Crystal & Space group & System & Theory & Result \\
\hline
Pb4La4Th5O20 & Cmcm & face: (4 4 1) & r²SCAN & A({441})/A$_{total}$ from the Wulff construction 42 % \\
CuMg$_{30}$GaTi$_{8}$N$_{32}$ & P1 & - & r²SCANh & atomic volume 12 A^3/atom \\
vanadium oxide VO & Pmmn & - & r²SCAN+U & net magnetization 0.0 μ_B/atom \\
Y$_{7}$CmSi$_{8}$O$_{28}$ & P1 & - & r²SCAN & modulus of rigidity (G) 61 GPa; Young modulus 156 GPa \\
Mg2Ir2B & P4/mbm & - & r²SCAN & atomic volume 14 A^3/atom \\
erbium cobalt iodide Er$_{3}$CoI$_{3}$ & P2$_{1}$/m & (10-1) slab, nonmagnetic calculation & r²SCAN+rVV10 & E$_{surf}$ 0.3 J/m^2 \\
Cd$_{15}$ZnSe$_{15}$S$_{17}$ & R3 & - & r²SCAN & net magnetization 0.0 μ_B/atom \\
Y4Ga2O9 & C2/m & - & HSE06 & atomic volume 12 A^3/atom \\